Calculated properties

Formula	Space group	Theory	Elastic constant C44 [GPa]	Poisson's ratio (Hill average)	Longitudinal speed of sound in a polycrystal [km/s]	Transverse speed of sound in a polycrystal [km/s]	Elastic Debye temperature [K]
Ni3Co	#194	MACE-MPA-0 (machine-learned potential)	79.36	0.303	6.197	3.292	493.5